With PBE0-D3(BJ)//ωB97X-D3(BJ), we obtain for the gas-phase dissociative electron attachment e⁻ + Rh(NH2)(chd) → Rh(NH2)⁻ + chd (chd: 1,3-cyclohexadiene) (remark: not checked against measurements) a thermochemical onset at 0 K of 2.22 eV.
Calculations on the sublimation Ga2(OSiMe3)2H4(s) → Ga2(OSiMe3)2H4(g) (molecular crystal, C2/c symmetry, primitive-cell Z = 2, hypothetical structure with the Al analogue as template) with r²SCAN-D4//rev-vdW-DF2 (remark: the same calculation in rev-vdW-DF2 missed its lab check on differences between like compounds) yield a ΔE_sub (static, no vibrations) of 82.5 kJ mol⁻¹, an enthalpy of sublimation at 298 K, estimated as the static sublimation energy minus 2RT of 77.5 kJ mol⁻¹ and a DFT-D4 dispersion term in the electronic sublimation energy of 64.0 kJ mol⁻¹.
Calculations on an In atom (bonded to 6 O; 3.93 Å from the defect) at interstitial H (charge +1; as a hydroxyl; nearest metals In at 2.6 Å, In at 2.7 Å, In at 2.7 Å, In at 2.8 Å and In at 3.0 Å) in amorphous In-Zn oxide (In:Zn = 5:1) with LAK on r²SCAN geometries (remark: such values missed their lab check, which had only other elements; a learned potential made the glass) yield a C_Q(¹¹⁵In) of 223 MHz.
Calculations on gaseous Al(O2CH)3 (name: tris(formato)aluminium) with ωB97M-V//ωB97X-D3(BJ) yield a contribution of oxygen 2p atomic orbitals to the molecular orbital that loses an electron on vertical ionization of 99 % and a r.m.s. radius of the orbital that loses an electron on vertical ionisation of 2.0 Å.
With HSE06, we obtain for platinum incorporated on the gallium sublattice (Pt_Ga) in InGaZnO₄ in P2/m (no cation disorder, net spin moment per supercell 0 μB in charge state +1 and 1 μB in charge state 0) (remark: such energies were too low in their lab check) a vertical emission energy for radiative capture of an electron by the defect in charge state +1 of 0.58 eV, a vertical defect-to-conduction-band transition energy, initial charge 0 of 2.77 eV, an Eem^vert (h⁺ capture, initial q = 0) of 0.25 eV and an optical ionization energy (vertical) for hole detrapping from charge +1 of 2.44 eV.
With r²SCAN on r²SCAN+rVV10 geometries, we obtain for a C atom (in C8H10O2Ru; bonded to O and Ru; C-O 1.19 Å, C-Ru 1.80 Å) of the adsorbed product of the step Ru(dmbd)(CO)3 → Ru(dmbd)(CO)2* + CO* (dmbd = 2,3-dimethylbutadiene) on pristine TiN(100) (surface coverage 0.86 nm⁻²) (remark: the product may have lower forms) a ground-state q_Bader(C) of 0.80 e, a Bader charge of C with the core hole (hole charge included) of 0.12 e and an adsorbate Bader electron gain in the core-hole state (overstates charge transfer) of 0.83.
With ωB97X-D3(BJ), we obtain for the exchange reaction Al(C₂H₅)₃(g) + AlH₃(g) → AlH(C₂H₅)₂(g) + AlH₂(C₂H₅)(g) a length of the reacting Al–C bond in the first reactant of 1.96 Å, a Mayer bond order of the first reactant's reacting aluminum–carbon bond of 1.03, a q_Hirshfeld(Al) in the first reactant of 0.57 e, a r(Al-H) for the reacting bond of reactant 2 of 1.59 Å, a BO_Mayer(Al–H) of the reacting bond in reactant 2 of 0.95 and an aluminum partial charge in reactant 2 (Hirshfeld scheme) of 0.49 e.
Calculations on a parallel-plate capacitor of wurtzite-type Al₀.₆₇Sc₀.₃₃N(0001) with both Mo(110) plates grounded (8 cation planes thick, ordered alloy with zigzag chains of the rarer cation, bcc Mo strained to fit the film, abrupt single-domain model, with 2/3 N added for each outermost cation at its top interface, polarized away from the top interface) with HSE06 band edges on the r²SCAN+rVV10 line-up (remark: this method missed its lab check; an electrode reconstructed) yield an electron barrier height for polarization directed away from the interface of 2.12 eV, an EC − EF at the interface that the polarisation points towards of 1.70 eV, a Schottky barrier for holes ΦBp (P away from the contact) of 2.01 eV and a φBp at the interface where P points from the film into the electrode of 2.43 eV.
Calculations on gaseous Y(OH) (name: hydroxoyttrium) with ωB97X-D3(BJ) yield a harmonic vibrational frequency of mode 1 of 4 (ascending order) of 321 cm⁻¹, a harmonic vibrational frequency of mode 2 of 4 (ascending order) of 333 cm⁻¹, a harmonic vibrational frequency of mode 3 of 4 (ascending order) of 680 cm⁻¹ and a harmonic vibrational frequency of mode 4 of 4 (ascending order) of 3994 cm⁻¹.
With r2SCAN, we obtain for the platinum interstitial (Ptᵢ) in A-type La₂O₃ a minimum Pt–O interatomic distance in charge state +4 of 2.08 Å, a minimum Pt–O interatomic distance in charge state +2 of 2.01 Å and a minimum Pt–O interatomic distance in charge state 0 of 2.04 Å.
With transition-state theory on CCSD(T)//PBE0-D3(BJ), we obtain for the gas-phase reaction AlH3(NEtMe2) + NH3 → AlH2(NH2)(NEtMe2) + H2 (remark: not checked against measurements; the barrier from the reactants' complex may be much higher) a log10 of the reaction frequency per molecule (s⁻¹) in 100 Pa of co-reactant at 200 °C of -6.6, a log10 of the reaction frequency per molecule (s⁻¹) in 100 Pa of co-reactant at 300 °C of -5.0 and a log10 of the reaction frequency per molecule (s⁻¹) in 100 Pa of co-reactant at 400 °C of -3.9.
Calculations on the gas-phase reaction SiF4(NCMe) → SiF4 + MeCN (NCMe: acetonitrile) with ωB97M(2)//PBE0-D3(BJ) (remark: not checked against measurements; a ligand is only loosely held) yield a bond dissociation enthalpy at 298 K of 11.1 kJ mol⁻¹.